Calculated properties

formula & case & theory & remark & result \\
\hline
gaseous HfCl(OMe)⁻ & doublet, anion of: chloro(methoxo)hafnium & ωB97X-D3(BJ) & - & Hf–Cl separation 2.453 Å; Hf–O separation 1.949 Å; angle Cl-Hf-O 180 ° \\
reactant complex of the gas-phase reaction HfCpCl3 + cyclo[OSiH2OSiH2] → Hf(OSiH2OSiH2Cl)CpCl2 & singlet; second reactant: a molecular model of a siloxane ring of two Si; surface modeled: silica & ωB97X-D3(BJ) & - & r_Hf–Cl (bond cleaved in the reaction) 2.46 Å; MBO(Hf–Cl) for the bond broken during the reaction 0.82; r_Si–O (bond cleaved in the reaction) 1.71 Å; MBO(Si–O) for the bond broken during the reaction 0.83; d(Hf–O) for the bond formed by the reaction 2.18 Å; Hf–O Mayer BO (bond made in the reaction) 0.40 \\
the gas-phase reaction HfCl4 + SiH3OH → Hf(OSiH3)Cl3 + HCl & second reactant: a molecular model of a lone silanol, in its smallest model; surface modeled: silica & ωB97X-D3(BJ) & - & internuclear separation of the reacting Hf–Cl bond in the first reactant 2.31 Å; Hf–Cl Mayer bond order in the first reactant (reacting bond) 1.17; Hirshfeld charge of Hf in the first reactant 0.66 e; bond distance d(H–O) (reactant 2, reacting bond) 0.96 Å; Mayer bond index for the H-O bond that reacts in the second reactant 0.94 \\
prereaction complex in the gas-phase formation of Hf(SiCl(OSiH3)2)Cl3 from HfCl4 and SiH3OSiOSiH3 & singlet; second reactant: a molecular model of a twofold Si, which is a silylene; surface modeled: silica & ωB97X-D3(BJ) & - & r_Hf–Cl (bond cleaved in the reaction) 2.50 Å; MBO(Hf–Cl) for the bond broken during the reaction 0.68; d(Hf–Si) for the bond formed by the reaction 3.41 Å; Hf–Si Mayer BO (bond made in the reaction) 0.03; d(Si–Cl) for the bond formed by the reaction 2.55 Å; Si–Cl Mayer BO (bond made in the reaction) 0.46 \\
TS for the gas-phase reaction of HfCl4 with C6H5OH to give Hf(OC6H5)Cl3 and HCl & singlet path; second reactant: a molecular model of a phenolic hydroxyl; surface modeled: an oxidised carbon mask, or a resist & ωB97X-D3(BJ) & - & length of the breaking Hf–Cl bond 2.73 Å; Mayer bond order of the scissile hafnium–chlorine bond 0.42; length of the breaking H–O bond 1.38 Å; Mayer bond order of the scissile hydrogen–oxygen bond 0.23; length of the developing hafnium–oxygen bond 2.03 Å; BO_Mayer(Hf–O) of the forming bond 0.75 \\
gaseous HfCl(NH3) & name: amminechlorohafnium & ωB97X-D3(BJ) & - & Hf–Cl separation 2.345 Å; Hf–N separation 2.326 Å; angle Cl-Hf-N 177 ° \\
gaseous HfCl3(OCH2CF3) & - & PBE0-D3(BJ) & - & r(Hf-Cl) between the central atom and the ligand 2.320 Å; r(Hf-O) between the central atom and the ligand 1.878 Å; q_IAO of the central Hf 1.33 e; Bader charge of the central Hf atom 2.50 e \\
gaseous HfCl2I⁺ & singlet, cation of: dichloroiodohafnium & ωB97X-D3(BJ) & - & center–ligand internuclear distance R(Hf–Cl) 2.256 Å; Hf–I separation 2.577 Å; ∠Cl–Hf–Cl 112 °; angle Cl-Hf-I 111 ° \\
gas-phase reaction HfCp2Cl2 + SiH3OH → Hf(OSiH3)Cp2Cl + HCl & second reactant: a molecular model of a lone silanol, in its smallest model; surface modeled: silica & ωB97X-D3(BJ) & - & internuclear separation of the reacting Hf–Cl bond in the first reactant 2.41 Å; Hf–Cl Mayer bond order in the first reactant (reacting bond) 1.03; Hirshfeld charge of Hf in the first reactant 0.51 e; bond distance d(H–O) (reactant 2, reacting bond) 0.96 Å; Mayer bond index for the H-O bond that reacts in the second reactant 0.94 \\
gas-phase reaction HfCl4 + SiH3OSiOSiH3 → Hf(SiCl(OSiH3)2)Cl3 & second reactant: a molecular model of a twofold Si, which is a silylene; surface modeled: silica & ωB97X-D3(BJ) & - & internuclear separation of the reacting Hf–Cl bond in the first reactant 2.31 Å; Hf–Cl Mayer bond order in the first reactant (reacting bond) 1.17; Hirshfeld charge of Hf in the first reactant 0.66 e \\
gaseous HfCl(NH3)⁻ & triplet, anion of: amminechlorohafnium & ωB97X-D3(BJ) & a ground state's spin is unsure; more diffuse functions might bind the anion more & Hf–Cl separation 2.383 Å; Hf–N separation 2.306 Å; angle Cl-Hf-N 178 ° \\
gaseous HfCl2(NH2) & name: amidodichlorohafnium & ωB97X-D3(BJ) & - & center–ligand internuclear distance R(Hf–Cl) 2.347 Å; Hf–N separation 2.009 Å; ∠Cl–Hf–Cl 128 °; angle Cl-Hf-N 116 ° \\
gaseous HfCl2(OH)2⁻ & doublet, anion of: dichlorodihydroxohafnium & ωB97X-D3(BJ) & - & center–ligand internuclear distance R(Hf–Cl) 2.494 Å; center–ligand internuclear distance R(Hf–O) 1.994 Å; ∠Cl–Hf–Cl 91 °; narrowest Cl–Hf–O angle 91 °; θ_max(Cl–Hf–O) 157 °; ∠O–Hf–O 97 ° \\
TS for the gas-phase reaction of HfCl4 with SiF(OSiH3)3 to give HfCl3F and SiCl(OSiH3)3 & singlet path; second reactant: a molecular model of a fluoride; surface modeled: silica & ωB97X-D3(BJ) & another of the model's groups binds in the highest saddle, which may lie too low & length of the breaking Hf–Cl bond 2.60 Å; Mayer bond order of the scissile hafnium–chlorine bond 0.53; length of the breaking Si–F bond 1.75 Å; Mayer bond order of the scissile silicon–fluorine bond 0.77; length of the developing hafnium–fluorine bond 2.21 Å; BO_Mayer(Hf–F) of the forming bond 0.37 \\
gas-phase reaction HfCpCl3 + cyclo[CH2SiH2CH2SiH2] → Hf(CH2SiH2CH2SiH2Cl)CpCl2 & second reactant: a molecular model of a carbosilane ring of two Si; surface modeled: a low-k organosilicate & ωB97X-D3(BJ) & - & internuclear separation of the reacting Hf–Cl bond in the first reactant 2.35 Å; Hf–Cl Mayer bond order in the first reactant (reacting bond) 1.10; Hirshfeld charge of Hf in the first reactant 0.56 e; bond distance d(Si–C) (reactant 2, reacting bond) 1.89 Å; Mayer bond index for the Si-C bond that reacts in the second reactant 1.03; Hirshfeld stockholder charge on the Si atom where the second reactant reacts 0.34 e \\
the transition state of the gas-phase reaction HfCl4 + Si(NH2)4 → Hf(NH2)Cl3 + SiCl(NH2)3 & singlet path; second reactant: a molecular model of an amino group; surface modeled: silicon nitride & ωB97X-D3(BJ) & another of the model's groups binds in the highest saddle, which may lie too low & length of the breaking Hf–Cl bond 3.50 Å; Mayer bond order of the scissile hafnium–chlorine bond 0.11; length of the breaking Si–N bond 1.81 Å; Mayer bond order of the scissile silicon–nitrogen bond 0.92; length of the developing hafnium–nitrogen bond 2.27 Å; BO_Mayer(Hf–N) of the forming bond 0.59 \\